Simulation summary

RbCuF4 (P21/c); r2SCAN shifted to the HSE06 gap; refractive index along the a axis at 589 nm 1.78; n(589 nm, E ⊥ ab) 2.03; n_b(589 nm) 2.13
RhZn2 (Cmcm); DFT (r2SCAN); NN Rh–Zn separation 2.60 angstrom; nearest-neighbour Zn–Zn distance 2.60 angstrom
K2AgRhBr6 (P-3m1); r2SCAN+rVV10; V_zz(Rh) 1.71 ×10²¹ V/m²; rhodium electric field gradient (EFG) asymmetry parameter 0.00; V_zz(Br) 34.2 ×10²¹ V/m²; bromine electric field gradient (EFG) asymmetry parameter 0.29; size of the Br NMR quadrupolar coupling C_Q 255 MHz; frequency of the uppermost Br NQR line 129 MHz
LaPd4In2Sn (R-3m); DFT (r2SCAN); λ at the reflectance dip 420 nm; dip reflectance 39 %
FrTiPo2 (C2/c); r2SCAN+rVV10; electron occupation of the 3d subshell per titanium atom 2.8; VBM-referenced center of mass of the occupied Ti 3d partial DOS -1.25 eV; electron occupation of the 6p subshell per polonium atom 4.7; VBM-referenced center of mass of the occupied Po 6p partial DOS -1.89 eV
Mn2(SO4)3 (manganic sulfate) (C2/c); r2SCAN+U; energy above the convex hull 42 meV/atom; mass density 3.11 g/cm3; vs measured: Mn2(SO4)3 (phase not stated): density 3.24 g/cm³ (given as specific gravity)
Ba2Eu(AsO4)2 (R-3m); DFT (r2SCAN); size of the Eu NMR quadrupolar coupling C_Q 460 MHz; frequency of the uppermost Eu NQR line 138 MHz; V_zz(As) -2.13 ×10²¹ V/m²; arsenic electric field gradient (EFG) asymmetry parameter 0.00; size of the As NMR quadrupolar coupling C_Q 16.0 MHz; frequency of the uppermost As NQR line 8.00 MHz
Pd3PtAs8 (R-3); DFT (r2SCAN); V/N 18.2 Å3/atom
RbBePaSe4 (P21/m); r2SCAN+rVV10; V_zz(Rb) 2.57 ×10²¹ V/m²; rubidium electric field gradient (EFG) asymmetry parameter 0.62; size of the Rb NMR quadrupolar coupling C_Q 8.29 MHz; frequency of the uppermost Rb NQR line 4.40 MHz; V_zz(Be) 0.101 ×10²¹ V/m²; beryllium electric field gradient (EFG) asymmetry parameter 0.86
TiNbTe4 (C2/m); r2SCAN+rVV10; unscreened plasma energy of the conduction electrons 3.29 eV; lowest bare plasma energy over all polarisations 1.64 eV; lowest plasmon frequency 17.93 eV; absorptance averaged over the solar spectrum in the opaque limit 56 %; luminous transmittance of a 10 nm thick film 46 %; hyperbolic window width 0.00 eV
Ca3Al2 (P42/mnm); DFT (r2SCAN); nearest-neighbour Al–Al distance 2.77 angstrom; NN Ca–Al separation 3.20 angstrom
PdF2 (palladium(II) fluoride) (P3121); DFT (r2SCAN); NN Pd–F separation 1.98 angstrom
BaYbAsBr (R3m); r2SCAN+rVV10; reflectivity at 450 nm 23 %; reflectivity at 550 nm 23 %; reflectivity at 633 nm 22 %; reflectivity at 650 nm 22 %
LaMgB5O10 (P21/c); DFT (r2SCAN); electron occupation of the 5d subshell per lanthanum atom 1.1; VBM-referenced center of mass of the occupied La 5d partial DOS -2.75 eV; electron occupation of the 4f subshell per lanthanum atom 0.2; VBM-referenced center of mass of the occupied La 4f partial DOS -1.80 eV; electron occupation of the 2p subshell per boron atom 1.1; VBM-referenced center of mass of the occupied B 2p partial DOS -5.05 eV
NaCuZr2F11 (P-1); r2SCAN+U; average volume of sodium atoms by Bader partitioning 8.3 Å^3; average volume of copper atoms by Bader partitioning 9.2 Å^3; average volume of zirconium atoms by Bader partitioning 9.5 Å^3; average volume of fluorine atoms by Bader partitioning 15.5 Å^3
SrNiRuB2 (I-4m2); DFT (r2SCAN); average volume of strontium atoms by Bader partitioning 18.6 Å^3; average volume of nickel atoms by Bader partitioning 12.6 Å^3; average volume of ruthenium atoms by Bader partitioning 17.7 Å^3; average volume of boron atoms by Bader partitioning 13.2 Å^3